Simulation summary

Crystal & Space group & Functional & Result \\
\hline
Ba₃Ce₂UP₆ & C2/m & HSE06 hybrid DFT & theoretical band-gap energy 0.00 eV \\
KH₂ICl₈ & P-1 & r2SCAN+rVV10 & DOS-weighted average of E − E_VBM over occupied Cl 3p states -1.70 eV \\
Yb₂InGe₂ & P4/mbm & r2SCAN meta-GGA & elastic shear modulus 41.3 GPa; modulus of elasticity 101 GPa; Poisson ratio (ν) 0.23; calculated density 8.90 g cm⁻³; bulk modulus (K) 62.0 GPa; universal anisotropy index A^U 0.48 \\
Ba₅P₅I₃ & C2/m & r2SCAN+rVV10 & absorption cross section per unit volume of a small sphere in water from 400 to 700 nm 4.5 μm²/μm³; absorption cross section per unit volume of a small sphere in water from 700 to 1350 nm 1.8 μm²/μm³ \\